{"compound": "Ba2BiNbO6", "space_group": "P4/mmm, tetragonal", "system": "with the lattice vectors of Pb2BiNbO6", "method": "DFT-PBEsol", "mean density of states in a window of roughly ±0.2 eV centred on EF [states/eV per atom]": 0.137}
{"compound": "normal spinel MgIn2S4", "method": "DFT-PBE", "calculated Eg [eV]": 1.84}
{"compound": "ordered Ga0.5Sc0.5N", "space_group": "P4/mmm, tetragonal", "method": "DFT (LDA)", "formation enthalpy [eV per atom]": -1.29}
{"compound": "YAl2GaN4", "space_group": "I4/mmm, tetragonal", "method": "PET-OMAD-S (machine-learned potential)", "formation enthalpy [eV per atom]": -0.94}